Calculations on the reaction MoCp2* → Mo(Cp)* + (Cp)* on Mo(321) with rev-vdW-DF2 (remark: the barrier may be too low, as DFT didn't follow the whole path) yield a molybdenum-carbon distance in the activated complex (bond being broken) of 3.16 Å, a magnitude of the TS imaginary frequency with the slab atoms held fixed of 41 1/cm, a Bader charge on the adsorbate in the transition state (net) of -1.88 e and a zero-point energy correction to the forward activation energy of -0.07 eV.